Crystal; Symmetry; System; lab value; Method; Remark; Result
palladium nickel germanide (PdNiGe₂); P2₁/m; -1.5% (010) biaxial strain; -; vdW-DF-cx; -; D(E) averaged from about 0.2 eV below to about 0.2 eV above E_F 0.336 states/eV per atom
HfMoCN; P3m1; -3% (0001) biaxial strain; -; PBE; -; "D(E) averaged from about 0.2 eV below to about 0.2 eV above E_F 0.343 states/eV per atom; average v_F 3.723 10⁵ m/s"
cobalt iridium palladium silicide (Co₂IrPd₂Si₅); P4mm; -; -; PBE; -; D(E) averaged from about 0.2 eV below to about 0.2 eV above E_F 0.581 states/eV per atom
KCuTeN₂; P-4m2; -; -; optB88-vdW; doubtful; D(E) averaged from about 0.2 eV below to about 0.2 eV above E_F 0.407 states/eV per atom
NaHfAl4; Pm; -; -; r2SCAN; -; D(E) averaged from about 0.2 eV below to about 0.2 eV above E_F 0.453 states/eV per atom
intermetallic AgIn₂; I4/mmm; starting from the I4/mmm structure; -; rev-vdW-DF2; -; "D(E) averaged from about 0.2 eV below to about 0.2 eV above E_F 0.431 states/eV per atom; average v_F 11.51 10⁵ m/s"
intermetallic HfTa₃; Cmmm; ε_[001] = -1.5%, uniaxial; -; PBEsol; -; "D(E) averaged from about 0.2 eV below to about 0.2 eV above E_F 1.480 states/eV per atom; strain energy E_s 2.043 meV per atom; uniaxial tensile stress (negative in compression) -2.224 GPa"
InGaNAs; P3m1; -; -; PBEsol; -; D(E) averaged from about 0.2 eV below to about 0.2 eV above E_F 0.106 states/eV per atom
SrReSbBi; I4/mmm; -; -; PBE; -; D(E) averaged from about 0.2 eV below to about 0.2 eV above E_F 0.671 states/eV per atom
cubic perovskite BaRuO₃; Pm-3m; under +2.25% shear between [110] and [001]; -; PBEsol; -; "D(E) averaged from about 0.2 eV below to about 0.2 eV above E_F 0.676 states/eV per atom; spin polarization near E_F 3.68 %; maximum local spin moment 0.649 μ_B; strain energy E_s 1.849 meV per atom; shearing stress (τ) 2.084 GPa"
intermetallic Ni₃CuAl₄; R-3m; +1% (0001) biaxial strain; -; r2SCAN; -; D(E) averaged from about 0.2 eV below to about 0.2 eV above E_F 0.329 states/eV per atom
SnSi2; Imma; -; -; PBEsol; -; "D(E) averaged from about 0.2 eV below to about 0.2 eV above E_F 0.135 states/eV per atom; polycrystalline shear modulus in the Voigt-Reuss-Hill approximation 35.28 GPa; Hill-averaged Young's modulus 90.72 GPa"
lead iron niobium oxide (Pb₂FeNbO₆); P4/mmm; -; PbFe0.5Nb0.5O3 (alloy, rhombohedral perovskite, R3): ordered moment 0.8 μB (polycrystal, for Fe, 77 K, neutron diffraction); PBEsol; -; "D(E) averaged from about 0.2 eV below to about 0.2 eV above E_F 0.321 states/eV per atom; spin polarization near E_F -48.96 %; maximum local spin moment 2.927 μ_B"
hexagonal antiperovskite NaBa₃N; -; under +4.5% shear between [0001] and [1-100]; -; WC; -; D(E) averaged from about 0.2 eV below to about 0.2 eV above E_F 0.788 states/eV per atom
corundum V₂O₃; -; +0.75% (0001) biaxial strain; -; LDA; doubtful; "D(E) averaged from about 0.2 eV below to about 0.2 eV above E_F 0.480 states/eV per atom; spin polarization near E_F 12.74 %"
Th₂SbPTe₂; P-4m2; using the Th₂AsPTe₂ cell parameters; -; r2SCAN; -; D(E) averaged from about 0.2 eV below to about 0.2 eV above E_F 0.292 states/eV per atom
rubidium carbide (RbC₈); P6/mmm; -; -; r2SCAN; -; D(E) averaged from about 0.2 eV below to about 0.2 eV above E_F 0.224 states/eV per atom
PdCoSi4; P4/mmm; +1.5% biaxial strain in the (001) plane; -; LDA; -; D(E) averaged from about 0.2 eV below to about 0.2 eV above E_F 0.213 states/eV per atom
B2 RuTi; -; -; -; revPBE; -; "D(E) averaged from about 0.2 eV below to about 0.2 eV above E_F 0.255 states/eV per atom; average v_F 6.905 10⁵ m/s; polycrystalline shear modulus in the Voigt-Reuss-Hill approximation 107.4 GPa; Hill-averaged Young's modulus 274.9 GPa; C11 402.8 GPa; C12 110.7 GPa"
bismuth ruthenium iron oxide (Bi₂RuFeO₆); R3; -; -; PBEsol; -; "D(E) averaged from about 0.2 eV below to about 0.2 eV above E_F 0.695 states/eV per atom; spin polarization near E_F 15.14 %; maximum local spin moment 3.598 μ_B"
RuNbN2; P3m1; -; -; LDA; -; D(E) averaged from about 0.2 eV below to about 0.2 eV above E_F 0.400 states/eV per atom
zirconium niobium nitride (ZrNbN₂); P4/mmm; -; -; PBEsol; -; "D(E) averaged from about 0.2 eV below to about 0.2 eV above E_F 0.459 states/eV per atom; average v_F 8.011 10⁵ m/s"
IrNi3Ge2Si2; Pm; +3% biaxial strain in the (001) plane, other dimensions held; -; r2SCAN+rVV10; -; D(E) averaged from about 0.2 eV below to about 0.2 eV above E_F 0.299 states/eV per atom
intermetallic Ag₆InSn; P4/mmm; +3% equibiaxial strain in (001), other strain components zero; -; LDA; doubtful; "D(E) averaged from about 0.2 eV below to about 0.2 eV above E_F 0.325 states/eV per atom; strain energy E_s 22.39 meV per atom"